With TASK, we obtain for F_N near the SiO2/GaN polar-face interfaces (3.2 Å into the GaN from interface 1, the Ga face, (0001), of GaN against SiO2) (remark: one site in one model; the same calculation in HSE06 missed its lab check) an E_t − E_v (+2/0), GaN of 2.22 eV.

Calculations on a near-interface N dangling bond back-bonded to two Si for Si3N4 on polar GaN faces (1.8 Å into the amorphous Si3N4 from interface 2, the N face, (000-1), of GaN against Si3N4) with DFT (r2SCAN) (remark: one site in one model; the glass itself may hold the carrier; the same calculation in HSE06 missed its lab check) yield an E_t − E_v (0/-1), GaN of 0.93 eV.

With HISS, we obtain for the C_N centre near the interface of Al2O3-capped GaN(0001) (1.5 Å into the GaN from interface 1, the Ga face, (0001), of GaN against Al2O3) (remark: one site in one model; a metastable level in HSE06; includes a wider rearrangement of the stack; its depth differs with its charge; the same calculation in HSE06 missed its lab check) an E_t − E_v (+3/+2), GaN of 1.36 eV.